DFT results

crystal & symmetry & system & method & result \\
\hline
hexagonal Ni$_{3}$In & - & Ta at the In position, on 1 of 6 sublattice sites & DFT (r2SCAN) & lattice constant a 5.250 Å; lattice constant c 4.187 Å; mean distance from the doped site to its 12 nearest neighbours 2.587 Å; change in volume per atom -1.313 % \\
NiGaSn & F-43m & Si substituting for Ga, 1 in 8 & DFT (r2SCAN) & substitution energy 0.4 eV \\
monoclinic Pt$_{2}$Au$_{3}$Ag$_{2}$ & C2/m, no. 12 & - & DFT (r2SCAN) & lattice constant a 9.639 Å; lattice constant b 2.833 Å; lattice constant c 8.626 Å; density 16.97 g/cm³; mean distance to the nearest neighbour 2.804 Å; β of the conventional cell 96.16 ° \\
monoclinic Sr$_{4}$AsP$_{3}$F$_{4}$ & Cm, no. 8 & - & PET-MAD-S 1.6 (machine-learned potential) & bulk modulus 58 GPa \\
cubic La$_{2}$IrPd (110) & Fm$\bar{3}$m, no. 225 & slab thickness = 5.0 Å & PET-OMAD-S (machine-learned potential) & surface energy 0.7 J/m2 \\
YRh6Si4 & P-6m2 & neutral Si vacancy (9-fold site), 33-atom cell & hybrid DFT (HSE06) & density of states within about 0.4 eV of the Fermi level 0.321 states/eV per atom \\
Mg5PdIn & P4/mmm & Ag substituting for In, 1 in 4 & DFT (PBEsol) & density of states within about 0.4 eV of the Fermi level 0.379 states/eV per atom \\
WMoS4 & Pc & sheet, 1 layer & PET-MAD-S 1.6+D3(BJ) (machine-learned potential) & energy of formation -1.0 eV/atom \\